Q: What does HSE06 on r²SCAN geometries give for a Zn atom (bonded to 4 O at 1.95 to 2.02 Å) in amorphous In-Zn oxide (In:Zn = 1:2) (defect-free, quenched sample 6) (remark: such values missed their lab check; a learned potential made the glass)?
A: The quadrupole coupling C_Q of ⁶⁷Zn is -16.5 MHz.

Task: estimate the HSE06 on r²SCAN geometries result for a Zn atom (bonded to 4 O at 1.93 to 2.08 Å) in non-crystalline Ga-Zn oxide of metal composition Ga:Zn = 1:5 (defect-free, melt-quenched sample 7) (remark: such values missed their lab check; a learned potential made the glass).
Answer: quadrupole coupling C_Q of ⁶⁷Zn 28.6 MHz

Q: What does HSE06 on r²SCAN geometries give for a Zn atom (bonded to 3 O; to 4 O without the defect; 2.22 Å from the defect) at an O vacancy (charge +2; the missing O was bonded to 4 Zn; nearest metals Zn at 1.9 Å, Zn at 2.2 Å, Zn at 2.5 Å, Zn at 2.5 Å and Zn at 3.3 Å) in non-crystalline In-Zn oxide of metal composition In:Zn = 1:5 (remark: such values missed their lab check; a learned potential made the glass)?
A: The quadrupole coupling C_Q of ⁶⁷Zn is 55.2 MHz.

Task: estimate the LAK on r²SCAN geometries result for a Zn atom (bonded to 5 O; 3.07 Å from the defect) at interstitial H (charge -1; as H on metal; nearest metals Zn at 1.7 Å, Zn at 1.7 Å, Zn at 2.8 Å, Zn at 3.1 Å and Ga at 3.2 Å) in non-crystalline Ga-Zn oxide of metal composition Ga:Zn = 1:1 (remark: such values missed their lab check; a learned potential made the glass; usually not the lowest form at this charge; the sign means little, as η is near 1).
Answer: quadrupole coupling C_Q of ⁶⁷Zn -7.0 MHz

Q: What does r2SCAN meta-GGA give for a Zn atom (bonded to 4 O; 2.43 Å from the defect) at interstitial H (charge -1; as a hydroxyl; nearest metals Zn at 2.4 Å, Ga at 2.4 Å, In at 2.7 Å, Zn at 2.8 Å and Zn at 2.8 Å) in a-InGaZnO (In:Ga:Zn = 1:3:2) (remark: such values missed their lab check; a learned potential made the glass; metals trap two of the electrons, and in HSE06 such forms are almost never as stable as charge +1)?
A: The quadrupole coupling C_Q of ⁶⁷Zn is -28.8 MHz and the field-gradient asymmetry η is 0.34.

Q: What does r2SCAN meta-GGA give for a Zn atom (bonded to 5 O at 2.02 to 2.14 Å) in amorphous In-Zn oxide (In:Zn = 1:3) (defect-free, quenched sample 5) (remark: such values missed their lab check; a learned potential made the glass; the sign means little, as η is near 1)?
A: The quadrupole coupling C_Q of ⁶⁷Zn is -14.3 MHz and the field-gradient asymmetry η is 0.91.

Task: estimate the HSE06 on r²SCAN geometries result for a Zn atom (bonded to 4 O at 1.91 to 2.06 Å) (the higher in coupling of 2 such) in amorphous In-Zn oxide (In:Zn = 2:1) (defect-free, quenched sample 5) (remark: such values missed their lab check; a learned potential made the glass).
Answer: quadrupole coupling C_Q of ⁶⁷Zn 40.4 MHz

Task: estimate the LAK on r²SCAN geometries result for a Zn atom (neighbours O at 1.99, 1.99, 2.01 and 2.48 Å; H at 1.71 Å; nearest metal Ga at 2.82 Å; 1.71 Å from the defect) at interstitial H (charge -1; as H on metal; nearest metals Zn at 1.7 Å, Ga at 1.7 Å, Zn at 2.5 Å, Ga at 2.9 Å and Ga at 3.1 Å) in non-crystalline Ga-Zn oxide of metal composition Ga:Zn = 5:1 (remark: such values missed their lab check; a learned potential made the glass; usually not the lowest form at this charge).
Answer: quadrupole coupling C_Q of ⁶⁷Zn 19.6 MHz and field-gradient asymmetry η 0.53

Q: What does LAK on r²SCAN geometries give for a Zn atom (bonded to 4 O; to 5 O without the defect; 3.60 Å from the defect) at an O vacancy with one H 2.3 Å away (charge -1; as H on metal; the missing O was bonded to 3 In and 1 Ga; the metals nearest to the vacant site are In at 1.9 Å, In at 1.9 Å, Ga at 2.1 Å, In at 2.6 Å and Ga at 3.6 Å) in InGaZnO₄ in the amorphous phase (remark: such values missed their lab check; a learned potential made the glass; it may ionize in a larger cell; metals trap two of the electrons, and in HSE06 such forms are almost never as stable as charge +1)?
A: The quadrupole coupling C_Q of ⁶⁷Zn is 31.0 MHz.

Task: estimate the LAK on r²SCAN geometries result for a Zn atom (bonded to 4 O; 3.06 Å from the defect) at interstitial H (charge -1; as a hydroxyl; nearest metals Zn at 2.4 Å, Ga at 2.4 Å, In at 2.6 Å, In at 2.8 Å and Zn at 3.0 Å) in a-InGaZnO (In:Ga:Zn = 2:1:3) (remark: such values missed their lab check; a learned potential made the glass; metals trap two of the electrons, and in HSE06 such forms are almost never as stable as charge +1).
Answer: quadrupole coupling C_Q of ⁶⁷Zn -16.6 MHz

Q: What does HSE06 on r²SCAN geometries give for a Zn atom (bonded to 6 O at 1.99 to 2.36 Å) in a-InGaZnO (In:Ga:Zn = 1:2:1) (defect-free, melt-quenched sample 7) (remark: such values missed their lab check; a learned potential made the glass)?
A: The quadrupole coupling C_Q of ⁶⁷Zn is -22.0 MHz.

Q: What does HSE06 on r²SCAN geometries give for a Zn atom (bonded to 4 O at 1.94 to 2.03 Å) in non-crystalline In-Zn oxide of metal composition In:Zn = 1:1 (defect-free, melt-quenched sample 6) (remark: such values missed their lab check; a learned potential made the glass)?
A: The quadrupole coupling C_Q of ⁶⁷Zn is 13.7 MHz.

Q: What does HSE06 on r²SCAN geometries give for a Zn atom (bonded to 4 O; 3.92 Å from the defect) at an O vacancy holding one H (charge +1; as H on metal; the missing O was bonded to 1 Ga and 2 Zn; nearest metals Ga at 1.7 Å, Zn at 1.9 Å, Zn at 3.3 Å, Zn at 3.3 Å and Ga at 3.3 Å) in non-crystalline Ga-Zn oxide of metal composition Ga:Zn = 1:2 (remark: such values missed their lab check; a learned potential made the glass)?
A: The quadrupole coupling C_Q of ⁶⁷Zn is 21.4 MHz.

Task: estimate the r2SCAN meta-GGA result for a Zn atom (neighbours O at 1.92, 1.94 and 1.98 Å; H at 1.79 Å; nearest metal Ga at 2.89 Å; 1.79 Å from the defect) at an O vacancy holding one H (charge -1; as H on metal; the missing O was bonded to 1 In, 1 Ga and 1 Zn; nearest metals Ga at 1.5 Å, In at 1.8 Å, Zn at 2.3 Å, In at 3.4 Å and Ga at 3.6 Å) in amorphous In-Ga-Zn oxide (In:Ga:Zn = 1:4:1) (remark: such values missed their lab check; a learned potential made the glass; metals trap two of the electrons, and in HSE06 such forms are almost never as stable as charge +1).
Answer: quadrupole coupling C_Q of ⁶⁷Zn 33.3 MHz and field-gradient asymmetry η 0.27

Task: estimate the LAK on r²SCAN geometries result for a Zn atom (bonded to 5 O; 3.51 Å from the defect) at an O vacancy (charge +2; the missing O was bonded to 1 Ga and 2 Zn; nearest metals Zn at 2.3 Å, Zn at 2.4 Å, Ga at 2.5 Å, Zn at 2.9 Å and Ga at 3.0 Å) in a-InGaZnO (In:Ga:Zn = 1:3:6) (remark: such values missed their lab check; a learned potential made the glass).
Answer: quadrupole coupling C_Q of ⁶⁷Zn -24.2 MHz

Q: What does LAK on r²SCAN geometries give for a Zn atom (bonded to 5 O; to 4 O without the defect; 2.76 Å from the defect) at interstitial H (charge +1; as a hydroxyl; nearest metals Zn at 2.4 Å, In at 2.6 Å, Zn at 2.8 Å, Ga at 3.2 Å and Ga at 3.4 Å) in amorphous In-Ga-Zn oxide (In:Ga:Zn = 3:2:1) (remark: such values missed their lab check; a learned potential made the glass; the sign means little, as η is near 1)?
A: The quadrupole coupling C_Q of ⁶⁷Zn is 18.9 MHz.

Q: What does HSE06 on r²SCAN geometries give for a Zn atom (bonded to 4 O at 1.89 to 2.09 Å) in amorphous In-Ga-Zn oxide (In:Ga:Zn = 1:1:2) (defect-free, quenched sample 7) (remark: such values missed their lab check; a learned potential made the glass)?
A: The quadrupole coupling C_Q of ⁶⁷Zn is 30.6 MHz.

Task: estimate the LAK on r²SCAN geometries result for a Zn atom (bonded to 4 O; 3.10 Å from the defect) at an O vacancy holding one H (charge -1; as H on metal; the missing O was bonded to 2 In and 2 Zn; nearest metals Zn at 2.0 Å, In at 2.0 Å, Zn at 2.2 Å, In at 2.4 Å and Zn at 3.1 Å) in amorphous In-Ga-Zn oxide (In:Ga:Zn = 5:1:6) (remark: such values missed their lab check; a learned potential made the glass; it may ionize in a larger cell; metals trap two of the electrons, and in HSE06 such forms are almost never as stable as charge +1).
Answer: quadrupole coupling C_Q of ⁶⁷Zn 11.4 MHz

Q: What does HSE06 on r²SCAN geometries give for a Zn atom (bonded to 4 O at 1.93 to 1.99 Å) in a-InGaZnO (In:Ga:Zn = 2:3:1) (defect-free, melt-quenched sample 4) (remark: such values missed their lab check; a learned potential made the glass)?
A: The quadrupole coupling C_Q of ⁶⁷Zn is -14.2 MHz.

Task: estimate the LAK on r²SCAN geometries result for a Zn atom (bonded to 4 O; 3.93 Å from the defect) at an O vacancy (charge 0; the missing O was bonded to 1 In, 1 Ga and 1 Zn; nearest metals Ga at 1.4 Å, Zn at 1.6 Å, In at 2.1 Å, Zn at 3.3 Å and Zn at 3.4 Å) in a-InGaZnO (In:Ga:Zn = 5:1:3) (remark: such values missed their lab check; a learned potential made the glass).
Answer: quadrupole coupling C_Q of ⁶⁷Zn -22.5 MHz

Task: estimate the HSE06 on r²SCAN geometries result for a Zn atom (neighbours O at 1.96, 2.03, 2.12 and 2.34 Å; H at 1.72 Å; nearest metal Zn at 2.85 Å; 1.72 Å from the defect) at an O vacancy holding two H (charge 0; as two H on metals; the missing O was bonded to 2 In and 1 Zn; nearest metals Zn at 1.9 Å, In at 2.2 Å, In at 2.4 Å, Zn at 3.2 Å and In at 3.4 Å) in amorphous In-Zn oxide (In:Zn = 5:1) (remark: such values missed their lab check; a learned potential made the glass; the structure isn't a minimum in HSE06).
Answer: quadrupole coupling C_Q of ⁶⁷Zn -13.3 MHz and field-gradient asymmetry η 0.89

Q: What does HSE06 on r²SCAN geometries give for a Zn atom (bonded to 4 O at 1.90 to 2.26 Å) in non-crystalline Ga-Zn oxide of metal composition Ga:Zn = 2:1 (defect-free, melt-quenched sample 4) (remark: such values missed their lab check; a learned potential made the glass)?
A: The quadrupole coupling C_Q of ⁶⁷Zn is 24.3 MHz.